First-principles data

At the r2SCAN meta-GGA level, MgFeGa (C2/c, monoclinic) shows a calculated E_g of 0.00 eV.
According to r2SCAN meta-GGA, calciborite (CaB₂O₄) has an enthalpy of formation of -2.93 eV/atom. Measurements on CaB2O4 (Pbcn) find a formation enthalpy of -2077 kJ/mol (298 K).
At the r²SCAN+rVV10 level, PdAs₂S₄ (P3, trigonal) shows a mass per unit volume of 3.63 g/cc, an E_compound − E_competing phases of 76 meV per atom and an E_coh of 3.45 eV/atom.
According to r²SCAN+rVV10, Bi₂Po₂Te (R3m, rhombohedral) has an average volume per atom of 36.2 Å3/atom.